the aqueous cleavage of the Si-N bond of Si(OH)3-NHSiH3 (a cluster model of silicon nitride) by OH⁻, no further explicit waters, etchant at 1 mol/L, associative path; PBE0-D3(BJ)/SMD//B3LYP-D4 (remark: this method missed its lab check; with so few waters the separated reactants lie too high, so the etchant seems too reactive); Gibbs energy of the reactant complex relative to the separated reactants (25 °C) -54.8 kJ/mol; Gibbs energy of the first transition state relative to the separated reactants (Si-O forms, 25 °C) 6.3 kJ/mol; Gibbs energy of the intermediate relative to the separated reactants (adduct, 25 °C) -33.4 kJ/mol; Gibbs energy of the second transition state relative to the separated reactants (Si-N breaks and H transfer, 25 °C) 16.8 kJ/mol; Gibbs energy of the product complex relative to the separated reactants (25 °C) -62.3 kJ/mol
monoclinic ZrO2 [P21/c], Hf on Zr's site next to Ti on Zr's site, charge -2, spin 1, about C1 symmetry, nucleus: O with 3 Zr at 2.11 to 2.20 Å and 1 Ti at 2.26 Å, 2.26 Å from the atom with the most spin; HSE06; net p spin on the atom (in its PAW sphere) 0.003 electrons
MoF5–F bond-breaking step MoF6* → MoF5* + F* on Si-terminated t-MoSi2(112) with 6.5 CH3 nm⁻² preadsorbed, 1.24 nm² surface supercell; rev-vdW-DF2 (remark: this method missed its lab check on clean surfaces' barriers; the layer has a lower arrangement that the search missed; the saddle has no imaginary mode on a rigid slab; the surface itself rearranges; the layer rearranges into a higher form than its reference, and a lower one may exist; may include a further rebuilding of the surface; any barrier to entering the layer is left out; the saddle is mainly another motion than the bond's breaking); energy of the transition state relative to the gas-phase reactant -0.34 eV
Pd_i in amorphous ZrB2, inserted into the largest voids, then relaxed, average over sites; RPBE on r²SCAN geometries (remark: not checked against measurements; a learned potential made the glass); solution energy (against bulk Pd) -0.36 eV
NbSi2 [P6_222], isolated [2-1-10] nanowire with a diameter of 0.59 nm, made, 9 atoms/cell, cell formula Nb3Si6; PBEsol on rescaled r²SCAN geometries (remark: partly reconstructed from the ideal cut; functionals differ widely on its moments); density of states at the Fermi level 0.862 states/(eV atom)
rutile TiO2, point defect Tc_Ti, charge -1, spin 1, about D2h symmetry, nucleus: Ti with 6 O at 1.86 to 2.05 Å, 2.84 Å from the atom with the most spin, mean of 2 alike; HSE06 (remark: hardly checked against measurements for such a metal; the orbital term is left out, and may be large); axial ⁴⁷Ti hyperfine coupling b (A∥ = a + 2b) 0.36 MHz
α-quartz SiO2 [P3221], Al on Si's site next to interstitial Na, charge -1, spin 1/2, about C1 symmetry, nucleus: Si with 4 O at 1.65 to 1.78 Å, with the most spin; DD-PBE0 on HSE06 geometries (remark: this charge is never the stable one); net spin on the atom (in its Voronoi cell) 0.571 electrons
uncovered (111) face of silver, C atom (in C2H5; bonded to 3 H and C) of the adsorbed product of the step ZnEt2 → ZnEt* + Et*, adsorption density 0.87 nm⁻²; PBEsol ΔSCF on r²SCAN+rVV10 geometries (remark: its lab check passed, but had no case like this; the product may have lower forms); core-level C 1s binding energy (from the Fermi level, calibrated to one measured line) 284.09 eV
model 2 of the a-SiO2/a-InGaZnO4 interface with a nearby O vacancy and added N, depth in a-InGaZnO4 = 0.5 Å, relative to interface 1; HSE06 (remark: one site in one model; the passivant doesn't stay bonded at the defect); net spin moment (charge state +5) 0.00 μB; length of the N atom's shortest bond, to O (charge state +5) 1.219 Å; intrinsic atomic orbital (IAO) charge of the N atom (charge state +5) 0.32 e
solution-phase oxidation of the Si-Si linkage of SiF3-SiF3 (a molecular cluster representing silicon) by HO2⁻ in water, stepwise oxidation mechanism, 3 additional explicit waters, etchant concentration 1 mol/L; ωB97M-V/SMD//B3LYP-D4 (remark: this method missed its lab check); Gibbs energy of the product complex relative to the separated reactants (25 °C) -677.5 kJ/mol
GaN(10-10) carrying 2.0 × 10¹⁴ HCl cm⁻² on a termination of one NH2 per top Ga and one H per top N, reaction HCl(g) → HCl(surface, split or whole), surface unit cell of 0.99 nm²; r²SCAN+rVV10 (remark: not checked against measurements); mean reaction energy (from zero up to this coverage) -1.76 eV; mean reaction energy (from 1.0 per nm² up to this coverage) -1.88 eV
Ni-substituting W at the [001] symmetric tilt Σ5 (310) grain boundary in CsCl-type NiAl, 1 solute atom per 0.78 nm²; RPBE (remark: not checked against measurements); segregation energy from a substitutional site in bulk NiAl (negative if bound) (most stable site) -1.05 eV
the gas-phase reaction Hf(MeCp)2(CH3)2 + Si(OH)2(OSiH3)2 → Hf(OSi(OH)(OSiH3)2)(MeCp)2(CH3) + CH4, second reactant: a molecular model of a geminal silanol; surface modeled: silica; transition-state theory with Eckart tunneling on PW6B95-D3(BJ)//ωB97X-D3(BJ) (remark: not checked against measurements; overstated, as the saddle lies below the reactants); log10 of the rate constant in cm³ molecule⁻¹ s⁻¹ (100 °C, high-pressure limit) -17.2; log10 of the rate constant in cm³ molecule⁻¹ s⁻¹ (200 °C, high-pressure limit) -17.4; log10 of the rate constant in cm³ molecule⁻¹ s⁻¹ (300 °C, high-pressure limit) -17.6; log10 of the rate constant in cm³ molecule⁻¹ s⁻¹ (400 °C, high-pressure limit) -17.7
clean GaSb (110), reaction In (adatom) + Ga (top layer) → In (top layer) + Ga (adatom) (incorporation of an adatom), surface cell area 1.58 nm²; r²SCAN+rVV10 (remark: includes a rearrangement of the surface); mean length of the In atom's bonds to the host (as an adatom) 3.13 Å
single aluminum adatom supported on monolayer PtS2 in the 1T phase; r²SCAN+rVV10 (remark: the adatom is metastable, as it's lower once it enters or rearranges the surface); distance to the nearest S atom (at its lowest site) 2.19 Å; height above the clean surface's outermost atom (at its lowest site) 0.38 Å; Bader charge (at its lowest site) 2.29 e; magnitude of its Hirshfeld spin moment (at its lowest site) 0.03 μB
alpha-quartz GeO2 [P3_121], Al_Ge–P_Ge complex, spin-1/2 center with charge +1 and roughly C1 symmetry; PBEsol on HSE06 geometries (remark: HSE06, which gave the structure, may spread the hole too far); net spin on all the Al atoms -0.01 electrons; net spin on all the Ge atoms -0.01 electrons; net spin on all the O atoms 1.02 electrons; net spin on all the P atoms 0.00 electrons